crystal; space group; case; method; mean a-axis lattice parameter in terms of the host cell [angstrom]
Ge; Fd-3m; ordered substitutional alloy with Sn occupying 1/16 of the Ge sites, charge-neutral Ge15Sn cell with F-43m symmetry; DFT (PBEsol); 5.734